Simulation summary

rev-vdW-DF2 predicts that the band of the Si-Se stretch of SeH bonded to Si (mixed with the motion of the slab's own bonds; one mode per cell) at the reacting site after the step H2Se(g) → SeH* + H* (at the two atoms of one dimer (bare Si and bare Si)) on Si(001)-2×1 with adsorbed Cl on all spectator sites (cell covering 2.4 square nanometres) (remark: the product may have lower forms) has an average interatomic distance in the bonds that stretch of 2.303 Å.
r²SCAN+rVV10 predicts that the band of the Si-N stretch of NH2 bonded to Si (mixed with the motion of the slab's own bonds; 3 modes per cell) at the reacting site before the step N-H* + Hf(NEtMe)4 → N-Hf(NEtMe)3* + HNEtMe on α-cristobalite SiO2(101) surface with 4.9 NH2/nm² (cell covering 1.6 square nanometres) (remark: one of several forms of this termination) has an average interatomic distance in the bonds that stretch of 1.707 Å, an interatomic force constant along the bond axis, from the Cartesian Hessian of 22.6 eV/Å² and a relative weight of the specified vibration in the band of 69 %.